- methylated a-SiO₂ (SiOCH model) with 2.8 Si-CH₃ and 1.4 OH per nm², reaction O-H* + Ru(EtCp)2 → O-Ru(EtCp)* + EtCpH (Ru(EtCp)2 = bis(ethylcyclopentadienyl)ruthenium) at a full inhibitor layer of HCOOH (bound by HCOOH + OH* → CHO2* + H2O; 1.4 per nm²), less one molecule per cell,, 1.45 nm² cell: rev-vdW-DF2//r2SCAN+rVV10 (remark: not checked against measurements; one patch of a glass that a learned potential made; the slab may have a lower form) energy of the transition state with respect to the separated reactants 1.84 eV, activation energy Ea referenced to the adsorbed state 2.43 eV, ETS(inhibited) − ETS(uninhibited), each at its best site 0.64 eV, reaction energy to the adsorbed products, relative to the separated reactants 1.07 eV, ΔEr for non-interacting reactants going to non-interacting products 2.47 eV